First-principles data

Compound & Space group & Case & Theory & Remark & Result \\
\hline
hexagonal Ba$_{3}$MgSb$_{2}$O$_{9}$ & P6$_{3}$/mmc & W-for-Sb substitution & r²SCAN with HSE06 band edges & - & trap level E$_{t}$ − E$_{v}$ (+/0) 4.09 eV; trap depth E$_{c}$ − E$_{t}$ (+/0) 0.72 eV; trap depth E$_{c}$ − E$_{t}$ (0/-) 0.50 eV \\
trigonal Cu$_{2}$InGaO$_{4}$ & P-3m1 & Mg-for-Ga substitution, at the allowed chemical potentials that minimize its formation energy & r²SCAN with HSE06 band edges & further charges may be stable & ΔH$_{f}$ (E$_{F}$ = E$_{VBM}$ + E$_{g}$/2) 0.01 eV \\
BiAlB2O6 & No. 5 & T = 300 K & DFT (r2SCAN) & - & lattice thermal conductivity 3.5 W/m-K; lattice thermal conductivity without isotope scattering 3.5 W/m-K; κ$_{L}$ at 100 nm grain size 2.5 W/m-K; lattice heat diffusivity 1.8 mm²/s; heat-capacity-weighted anharmonic phonon linewidth as a percentage of frequency 2.5 \\
orthorhombic BiGaS$_{3}$ & Ama2 & - & HSE06 + SOC & - & intrinsic Seebeck coefficient along the a axis at 900 K -52 μV K⁻¹; intrinsic S$_{bb}$(900 K) -837 μV K⁻¹; c-axis Seebeck coefficient α$_{c}$ (undoped, T = 900 K) -361 μV K⁻¹ \\
monoclinic La$_{3}$BiO$_{3}$ & C2/m & - & r²SCAN + SOC & The undoped crystal's own electrons and holes change the coefficient by 10 μV/K or more up to 10¹⁸ per cm³ at 600 K and up to 10¹⁹ at 900 K, and the second set's often at heavier doping and lower temperature too. Those values hang on the gap, and on giving electrons and holes the same relaxation time. r2SCAN usually makes a gap too narrow & equilibrium electron-hole pair density of the undoped crystal at 300 K 9.6e+13 cm⁻³ \\
orthorhombic Cr$_{3}$Rh$_{3}$Ir$_{2}$ & Immm & - & r²SCAN + SOC & - & magnetic anisotropy energy density 11.5 MJ/m³; magnetocrystalline anisotropy energy 2.6 meV per magnetic atom; anisotropy field B$_{a}$ 140 T; magnetic hardness parameter κ 18.78; theoretical limit of the magnetic energy product (BH)_max 8 kJ/m³ \\
orthorhombic Y$_{2}$Mo$_{3}$O$_{12}$ & Pba2 & conduction electrons & hybrid DFT (HSE06) & - & highest power factor normalised by the relaxation time at 900 K 8.2 ×10¹⁰ W/(m K² s) \\
monoclinic Tl$_{3}$La$_{2}$NdTe$_{6}$ & C2/m & - & r²SCAN+rVV10 & 4f levels left out & theoretical band gap including spin-orbit coupling 0.96 eV; theoretical lowest direct bandgap including spin-orbit interaction 1.47 eV \\